DFT results

LaP5 (No. 11) was studied in r2SCAN shifted to the HSE06 gap, where its theoretical onset above band gap equals 0.31 eV, its onset of direct absorption at 10 per μm equals 2.03 eV, its direct absorption at 589 nm equals 11 per μm and its efficiency of an ideal solar cell 0.5 μm thick by direct absorption equals 14.3 %.

Within DFT (r2SCAN), LuBi(BO3)2 (R-3) is found to have a shear modulus of 57.7 GPa, a Young's modulus of 153 GPa, a Poisson ratio of 0.32, a density of 6.88 g/cm³, a hydrostatic bulk modulus of 138 GPa and a universal anisotropy index of 1.2.

Cs2AgClF8 (Immm) was studied in hybrid DFT (HSE06), where its theoretical least direct gap equals 3.40 eV and its theoretical band gap with spin-orbit coupling equals 3.39 eV.

Within r2SCAN+rVV10, BaPd2Sb2 (I4/mmm) is found to have a field gradient Vzz (Ba) of -2.03 ×10²¹ V/m², a field gradient's asymmetry (Ba) of 0.00, a quadrupole coupling size (Ba) of 11.6 MHz, a highest NQR line (Ba) of 5.80 MHz, a field gradient Vzz (Pd) of 1.13 ×10²¹ V/m² and a field gradient's asymmetry (Pd) of 0.00.